Simulation summary

lutetium cadmium tin oxide (Lu$_{6}$CdSnO$_{12}$) in #15 | HSE06 | theoretical smallest direct gap: 4.16 eV | theoretical band gap with SOC: 4.07 eV | ρ: 8.84 g/cm3 | formation energy with respect to competing phases: 19 meV/atom
lutetium manganese iron oxide (Lu$_{2}$MnFeO$_{6}$) in #14 | r2SCAN | theoretical smallest direct gap: 0.40 eV
trigonal Li3 Mn2 N6 Y1 Zr2 in P3m1, no. 156 | HSE06 | theoretical smallest direct gap: 1.22 eV
strontium zirconium vanadium nitride (SrZr$_{2}$VN$_{5}$) in #62 | r2SCAN | theoretical smallest direct gap: 0.54 eV
ZnScGaZrN$_{4}$ in #7 | HSE06 | theoretical smallest direct gap: 4.30 eV | theoretical band gap with SOC: 3.90 eV
gallium aluminum arsenide (Ga$_{2}$AlAs$_{3}$) in #44 | HSE06 | theoretical smallest direct gap: 1.82 eV
silver ruthenium oxide (Ag$_{4}$RuO$_{5}$) in #2 | HSE06 | theoretical smallest direct gap: 1.54 eV | ρ: 7.18 g/cm3
zinc thiogallate in #160 | HSE06 | theoretical smallest direct gap: 0.81 eV
ruthenium vanadium oxide (RuVO$_{5}$) in #14 | r2SCAN+rVV10 | theoretical smallest direct gap: 0.44 eV
Nd2MgSnO6 in P21/c | r2SCAN (remark: 4f levels left out) | theoretical smallest direct gap: 5.00 eV
CrRuTcO6 in R3 | r2SCAN+U | theoretical smallest direct gap: 0.44 eV
Ba$_{3}$Ti$_{3}$O$_{6}$(BO$_{3}$)$_{2}$ in #189 | HSE06 | theoretical smallest direct gap: 4.19 eV
strontium hexafluorotitanate in #132 | HSE06 | theoretical smallest direct gap: 6.90 eV
Bi$_{2}$TeS$_{2}$ in #62 | r2SCAN+rVV10 | theoretical smallest direct gap: 1.29 eV
barium cobalt platinum oxide (BaCoPtO$_{4}$) in #2 | r2SCAN+U | theoretical smallest direct gap: 0.87 eV
cesium lithium magnesium bromide (CsLiMgBr$_{4}$) in #173 | r2SCAN | theoretical smallest direct gap: 5.19 eV
ZrNbWN5 in C2/m | r2SCAN | theoretical smallest direct gap: 1.68 eV
Fe2WO6 in Cc | r2SCAN+U | theoretical smallest direct gap: 2.57 eV
lanthanum yttrium bismuth oxide (LaY$_{4}$BiO$_{10}$) in #2, spin-restricted | r2SCAN+rVV10 | theoretical smallest direct gap: 1.83 eV
silicon monoselenide in #1 | r2SCAN+rVV10 | theoretical smallest direct gap: 1.62 eV
strontium zinc titanium nitride (Sr$_{2}$Zn$_{2}$TiN$_{4}$) in #2 | r2SCAN | theoretical smallest direct gap: 2.17 eV
PbCuO2 in Imma | r2SCAN | theoretical smallest direct gap: 1.17 eV
zirconium niobium oxide (ZrNb$_{2}$O$_{5}$) in #148 | r2SCAN+rVV10 | theoretical smallest direct gap: 0.41 eV
Li$_{2}$Al$_{3}$AsS$_{4}$ in #119 | HSE06 | theoretical smallest direct gap: 2.84 eV
calcium magnesium selenide (Ca$_{3}$MgSe$_{4}$) in #221 | r2SCANh | theoretical smallest direct gap: 2.35 eV | theoretical band gap with SOC: 2.21 eV | ρ: 3.84 g/cm3
rubidium nitride (RbN$_{2}$) in #71 | r2SCAN | theoretical smallest direct gap: 0.52 eV
bismuth gallium oxide (BiGaO$_{3}$) in #194 | r2SCAN | theoretical smallest direct gap: 2.19 eV
aluminum niobium oxide (AlNb$_{3}$O$_{6}$) in #148 | r2SCAN | theoretical smallest direct gap: 0.44 eV
α-magnesium hydride in #136 | r2SCANh | theoretical smallest direct gap: 5.94 eV | ρ: 1.46 g/cm3 | formation energy with respect to competing phases: -274 meV/atom; vs observed: density 1.45 g/cm³
lithium zinc gallium selenide (LiZn$_{2}$GaSe$_{4}$) in #121 | HSE06 | theoretical smallest direct gap: 2.81 eV
BaZnAs$_{2}$O$_{5}$ in #2 | r2SCAN | theoretical smallest direct gap: 4.25 eV
MgAl$_{3}$GeN$_{5}$ in #4 | r2SCAN | theoretical smallest direct gap: 4.13 eV